First-principles data

We ran ωB97M-V/C-PCM//B3LYP-D4 on the aqueous reaction of HF₂⁻ and NH₄⁺ with SiF₃-N(SiH₃)₂ (a model cluster for Si3N4) that breaks the Si–N bond (associative alternative to the most favorable pathway found, 1 M etchant as a preformed complex, 3 added explicit waters) (remark: this method missed its lab check; rough, as a constrained structure stands in for a saddle; ωB97M-V's Si-N barriers are far below those from measured etch rates) and found that its Gibbs free energy of activation ΔG‡ at 25 °C for the greatest climb from the reactants or any previously reached minimum is 41.3 kJ mol⁻¹.
When the etch step (*N)2(*NH)SiF + HF(g) → (*N)(*NH)SiF2 + *NH (HF breaking the Si-N back bond (to *N)) on β-Si3N4(0001) with 6.0 OH and 6.0 NH per nm² (1.50 nm² cell) is calculated with rev-vdW-DF2//r2SCAN+rVV10 (remark: not checked against measurements; the surface is metastable, as it has a lower form), the energy change on adsorption of the intact reactant (negative if bound) is -0.49 eV, the energy of the product state with respect to the non-interacting reactants is 0.32 eV and the relative energy of the product at the best site found (separated reactants as zero) is -0.14 eV.
When the gas-phase dissociative ionization e⁻ + NHiPr → iPr⁺ + NH + 2 e⁻ (parent molecule: isopropylaminyl radical) is calculated with B2GP-PLYP-D3(BJ)//ωB97X-D3(BJ) (remark: not checked against measurements), the 0 K thermochemical threshold energy is 10.55 eV.
When removal of one neutral hydrogen atom from gaseous As(O)H₂⁻ to leave As(O)H⁻ is calculated with ωB97M-V//ωB97X-D3(BJ) (remark: not checked against measurements), the E_diss at 0 K is 2.54 eV.
When a free-standing (001) film of 6 cation layers cut from polar orthorhombic (Pca21) ZrO2 (polar axis c, at -1.5% biaxial strain, bare, faces named by its polarization as cut) is calculated with LDA on r2SCAN+rVV10 geometries (remark: not checked against measurements), the total energy of the uncleaved crystal at matching strain relative to that of undeformed monoclinic bulk (space group P21/c) is 34.1 meV per cation.
When rutile-phase TiO₂ containing 1 Al in place of Ti and 1 F in place of O per 8 formula units (film orientation: (001), biaxial strain: 0%, space group: Cm, configuration: lowest in energy found, axes: ideal rutile cell with a ≤ b) is calculated with PBEsol on r2SCAN+rVV10 geometries (remark: not checked against measurements), the mean Born effective charge Z*aa of Al is 3.59 e, the average Al Born charge Z* parallel to b is 3.59 e, the mean Born effective charge Z*cc of Al is 3.85 e, the mean Born effective charge Z*aa of Ti is 5.77 e, the average Ti Born charge Z* parallel to b is 5.77 e and the mean Born effective charge Z*cc of Ti is 6.90 e.
When H at an interstitial site in amorphous In-Sn-Zn oxide (In:Sn:Zn = 3:1:2 at. ratio) (N = 145 atoms, sample 1) is calculated with r2SCAN (remark: a learned potential made the glass; not checked against measurements; the RPA puts such levels lower in energy; the trap may ionise in a larger cell), the CTL (+1/-1) depth from the CBM, most stable site at each charge is -0.80 eV.
We ran r2SCAN on an O vacancy in amorphous InGaZnO4 of low density (5.24 g/cm³) (168-atom sample no. 3) (remark: a learned potential made the glass; not checked against measurements; the RPA puts such levels lower in energy; corrected for the glass's own relaxation) and found that its CTL (+2/0) depth from the CBM, most stable site at each charge is -0.34 eV.
We ran transition-state theory on rev-vdW-DF2//r2SCAN+rVV10 on a full inhibitor layer of imidazole (bound by imidazole → imidazole*) on amorphous SiO₂ film surface with an areal OH density of 4.1/nm² (4.8 molecules per nm² in a 1.45 nm² surface cell) (remark: r2SCAN+rVV10 missed its lab check on layers' densities and losses; one patch of a glass that a learned potential made; the slab has a lower form; this layer may not form) and found that its log10 k_des (k_des in s⁻¹) for desorption of the intact molecule at 150 °C is 9.2, its log10 k_des (k_des in s⁻¹) for desorption of the intact molecule at 250 °C is 10.7, its log10 k_des (k_des in s⁻¹) for desorption of the intact molecule at 350 °C is 11.7 and its log10 k_des (k_des in s⁻¹) for desorption of the intact molecule at 450 °C is 12.4.
When the etch step *MoO2 + *Cl → MoO2Cl(g) (the Mo is an adatom, and takes Cl from the terrace) on Mo(110) with 3.6 Cl per nm² on its terrace (1.12 nm² cell) is calculated with rev-vdW-DF2//r2SCAN+rVV10 (remark: not checked against measurements; a higher saddle may lie on the way; the open-shell product is less sure), the max_(i<j) (Ej − Ei) along the reaction path, including desorption is 5.71 eV.
When hfac ligand decomposition on Cu(111) (hfac* → CF₂C(O)CHC(CF₃)O* + F*) (hfac: hexafluoroacetylacetonate) is calculated with RPBE//rev-vdW-DF2, the activation barrier relative to the adsorbed reactant is 1.33 eV.
When a surface Al atom (bonded to 3 O, and to C of the adsorbate; 0.7 Å above the adsorbate-free surface's top heavy atom) beside reacted SiHMe3 (split into C2H7Si (on Al and O) and CH3 (on Al)) on pristine α-Al₂O₃(0001) (θ = 0.73 nm⁻²) is calculated with r2SCAN on r2SCAN+rVV10 geometries (remark: other products may be lower), the ground-state Bader charge of Al is 2.43 e and the Al Bader charge (core-hole state, incl. hole charge) is 2.78 e.
We ran LAK on r2SCAN geometries on an O atom (bonded to 1 In and 3 Zn; 2.96 Å from the defect) at an O vacancy holding one H (charge -1; as H on metal; the missing O was bonded to 1 In and 3 Zn; nearest metals Zn at 1.5 Å, Zn at 1.7 Å, Zn at 1.8 Å, Zn at 2.6 Å and Zn at 2.9 Å) in amorphous In-Zn oxide (In:Zn = 1:3) (remark: such values missed their lab check; a learned potential made the glass; metals trap two of the electrons, and in HSE06 such forms are almost never as stable as charge +1; the sign means little, as η is near 1) and found that its NQCC C_Q for ¹⁷O is -1.38 MHz.
When indium-doped HfO₂, monoclinic P21/c polymorph, 6.25% cation-site substitution, 1.56% of O sites vacant as compensation (fully relaxed Hf₃₀In₂O₆₃ supercell, one special quasi-random structure) is calculated with r2SCAN+rVV10, the crystal density is 9.940 g/cc and the effective polar phonon wavenumber is 344 1/cm.
We ran PBE0-D3(BJ)/SMD//B3LYP-D4 with no outer waters on the aqueous conversion of [TeO2(OH)]⁻ (trigonal pyramidal, singlet) to [Te(OH)5]⁻ (square pyramidal, singlet) (balancing H2O in the liquid state) (remark: not checked against measurements) and found that its change in standard Gibbs free energy at 25 °C is 40.7 kJ mol⁻¹.
We ran optB88-vdW//rev-vdW-DF2 on CHCHCHCC dissociation into CHCHCH and C2 on the Ni-terminated (100) surface of δ-Ni₂Si (lattice axes b < a < c) (remark: not checked against measurements) and found that its reaction energy at infinite separation of the adsorbed species is 0.40 eV.
When an N atom (in C8H21N2Si; bonded to H, C and Si, and to Si of the surface) of reacted SiH2(NHtBu)2 (split into C8H21N2Si (on Co and Si) and H (on Co and Si)) on CoSi₂(111) without adsorbates, its outer trilayer consisting of one Co plane between two Si planes (θ = 0.91 nm⁻²) is calculated with PBEsol ΔSCF on r2SCAN+rVV10 geometries (remark: not checked against measurements; other products may be lower), the core-level N 1s binding-energy shift (relative to N bonded to H, C and Si in gaseous SiH2(NHtBu)2, after adding the adsorbate-free surface's work function) is 0.47 eV.
We ran scalar-relativistic r2SCAN on the isolated neutral K–Hf diatomic system (spin-polarized (unrestricted), lowest state found) and found that its number of unpaired electrons (nα − nβ) at r = 0.7 Å is 3, its number of unpaired electrons (nα − nβ) at r = 0.8 Å is 1, its number of unpaired electrons (nα − nβ) at r = 0.9 Å is 1, its number of unpaired electrons (nα − nβ) at r = 1 Å is 1, its number of unpaired electrons (nα − nβ) at r = 1.1 Å is 1 and its number of unpaired electrons (nα − nβ) at r = 1.2 Å is 3.
We ran B2GP-PLYP-D3(BJ)//ωB97X-D3(BJ) on the gas-phase EI fragmentation pathway GaBr₃ + e⁻ → GaBr₂ + Br⁺ + 2e⁻ (remark: not checked against measurements) and found that its 0 K thermochemical threshold energy is 15.16 eV.
When O adlayer on γ-TiAl (110), Al termination (slab cell with a surface area of 1.37 nm²) is calculated with rev-vdW-DF2 (remark: the surface itself rearranges; lies above a mixture of thinner and denser layers in rev-vdW-DF2), the surface work function at 6.6 adsorbates/nm² is 4.28 eV, the Bader net charge per adsorbed species (mean) at 6.6/nm² is -1.63 e, the surface work function at 8.8 adsorbates/nm² is 4.83 eV, the Bader net charge per adsorbed species (mean) at 8.8/nm² is -1.60 e, the surface work function at 11.0 adsorbates/nm² is 4.67 eV and the Bader net charge per adsorbed species (mean) at 11.0/nm² is -1.57 e.
When the aqueous cleavage of the Hf-O bond of Hf(OH)3-OY(OH)2(H2O) (a cluster model of doped or mixed HfO2) by acid hydrolysis with H3O⁺ (extra explicit H2O: 3, etchant: 1 mol/L, reaction type: hydrolysis) is calculated with ωB97M-V/C-PCM//B3LYP-D4 (remark: this method missed its lab check; includes the metal's uptake of water; the metal may hold too few waters; forms with a further bridge, which can be much lower, were left out), the G_rel of the reactant complex (RC) at 25 °C, with the infinitely separated reactants set to zero is -186.2 kJ mol⁻¹ and the Gibbs energy of the transition state relative to the separated reactants (Hf-O breaks and H transfer, 25 °C) is -151.5 kJ/mol.
We ran PBEsol on anatase TiO2 with 6 Zr for Ti in 8 formula units (one quasi-random cell, stress-free, space group P-1, the ideal anatase cell's axes a ≤ b) (remark: not checked against measurements) and found that its a-axis lattice constant is 3.935 Å, its b is 3.937 Å, its unit-cell dimension c is 10.423 Å, its unit-cell volume per formula unit (V/Z) is 40.36 Å3 and its largest cell-angle deviation Δθ_max from 90° is 0.8 degrees.
When beryllium-doped ZrO₂, monoclinic P21/c polymorph, 3.12% cation-site substitution, 1.56% of O sites vacant as compensation (in-plane lattice fixed to the polar phase's (001) plane at -2% biaxial strain, most stable orientation of this phase, one Zr₃₁BeO₆₃ special quasirandom structure) is calculated with r2SCAN (remark: not checked against measurements), the mean static k value at fixed strain is 18.9, the ε⊥ at constant strain (long axis ∥ film normal, twofold axis in the film plane) is 16.1, the ⟨ε∞⟩ is 4.79, the lowest principal static κ at fixed strain is 15.8, the intermediate principal value of the clamped static dielectric tensor is 20.3 and the highest principal static k value at fixed strain is 20.6.
We ran r2SCAN on an In atom (bonded to 6 O; to 7 O without the defect; 2.37 Å from the defect) at an O vacancy holding one H (charge -1; as H on metal; the missing O was bonded to 3 In and 1 Zn; nearest metals Ga at 1.6 Å, In at 1.7 Å, In at 2.4 Å, Zn at 3.0 Å and In at 3.6 Å) in a-In–Ga–Zn–O with cation ratio In:Ga:Zn = 2:1:1 (remark: not checked against measurements; a learned potential made the glass; metals trap two of the electrons, and in HSE06 such forms are almost never as stable as charge +1; without the cell's charged background, about 0.2 eV higher per unit of positive charge; with the core hole its sign may differ) and found that its ΔEB(In 1s, initial state) with respect to the pristine-film In average is -0.33 eV and its defect-induced initial-state shift in the In 1s binding energy of the same atom is -0.10 eV.